Computed values

compound, space group, method, result
MgZr2Al, P4/mmm, GGA-PBEsol, "C13 72.71 GPa; C33 115.4 GPa; C44 83.06 GPa; Drude ħω_p (rms average over x, y and z) 4.281 eV; basal-plane Drude plasma energy ħω_p 4.681 eV; Drude plasma energy ħω_p along the c axis 3.341 eV"
Ti2MoAl, "P4/mmm, No. 123", GGA-PBEsol, C13 99.52 GPa; C33 214.1 GPa; C44 54.93 GPa; Poisson's ratio (Hill) 0.309; polycrystalline longitudinal sound velocity 6.320 km s⁻¹; isotropic aggregate VS 3.320 km s⁻¹
CsLiSe, "P4/nmm, No. 129", rev-vdW-DF2, C13 15.01 GPa; C33 31.66 GPa; C44 10.96 GPa; Poisson's ratio (Hill) 0.248; polycrystalline longitudinal sound velocity 3.045 km s⁻¹; isotropic aggregate VS 1.764 km s⁻¹
Ni2AgZn, "P4/mmm, No. 123", HSE, C13 124.5 GPa; C33 167.4 GPa; C44 93.57 GPa; Poisson's ratio (Hill) 0.326; polycrystalline longitudinal sound velocity 4.757 km s⁻¹; isotropic aggregate VS 2.420 km s⁻¹
CoRuAu2, "I-4m2, No. 119", HSE, C13 149.3 GPa; C33 207.1 GPa; C44 81.69 GPa; maximum spin magnetic moment on a single atom 2.272 μB; Poisson's ratio (Hill) 0.360; polycrystalline longitudinal sound velocity 3.972 km s⁻¹
ZrTi2Pd3Si3, "P3m1, No. 156", GGA-PBEsol, C13 102.7 GPa; C33 262.9 GPa; C44 53.34 GPa; Poisson's ratio (Hill) 0.327; polycrystalline longitudinal sound velocity 6.096 km s⁻¹; isotropic aggregate VS 3.094 km s⁻¹
CuAl2AsS2, I-4m2, LDA, C13 70.57 GPa; C33 117.1 GPa; C44 46.10 GPa; Poisson's ratio (Hill) 0.317; polycrystalline longitudinal sound velocity 6.083 km s⁻¹; isotropic aggregate VS 3.146 km s⁻¹
RbIrTe2, "P-3m1, No. 164", GGA-PBEsol, C13 27.67 GPa; C33 64.57 GPa; C44 23.31 GPa; Poisson's ratio (Hill) 0.264; polycrystalline longitudinal sound velocity 3.386 km s⁻¹; isotropic aggregate VS 1.918 km s⁻¹
MgPt2Al, "P4/mmm, No. 123", HSE, C13 123.3 GPa; C33 228.1 GPa; C44 81.63 GPa; Poisson's ratio (Hill) 0.303; polycrystalline longitudinal sound velocity 4.541 km s⁻¹; isotropic aggregate VS 2.415 km s⁻¹
VNi, "P4/mmm, No. 123", HSE, C13 152.9 GPa; C33 388.0 GPa; C44 135.9 GPa; Poisson's ratio (Hill) 0.316; polycrystalline longitudinal sound velocity 6.698 km s⁻¹; isotropic aggregate VS 3.475 km s⁻¹
LiInS2, P3m1, AM05, C13 21.02 GPa; C33 77.85 GPa; C44 3.90 GPa; Poisson's ratio (Hill) 0.367
K5LiO2Po, P4/mmm, GGA-PBEsol, C13 15.23 GPa; C33 31.27 GPa; C44 4.52 GPa; Poisson's ratio (Hill) 0.332; polycrystalline longitudinal sound velocity 3.366 km s⁻¹; isotropic aggregate VS 1.688 km s⁻¹
Be3CdZn2Te6, P3m1, GGA-PBEsol, C13 27.63 GPa; C33 118.5 GPa; C44 20.91 GPa; Poisson's ratio (Hill) 0.283; polycrystalline longitudinal sound velocity 3.957 km s⁻¹; isotropic aggregate VS 2.175 km s⁻¹
InAl6Sb7, "R3m, No. 160", GGA-PBEsol, C13 28.42 GPa; C33 99.72 GPa; C44 24.38 GPa; Poisson's ratio (Hill) 0.275; empirical Vickers hardness estimate 4.170 GPa; polycrystalline longitudinal sound velocity 4.454 km s⁻¹
TaRuRh2, "P4/mmm, No. 123", GGA-PBEsol, C13 215.8 GPa; C33 463.9 GPa; C44 211.8 GPa; Poisson's ratio (Hill) 0.267; polycrystalline longitudinal sound velocity 6.031 km s⁻¹; isotropic aggregate VS 3.402 km s⁻¹
MoVS2Se2, "P3m1, No. 156", BEEF-vdW, C13 2.99 GPa; C33 16.04 GPa; C44 4.01 GPa; maximum spin magnetic moment on a single atom 0.937 μB; Poisson's ratio (Hill) 0.235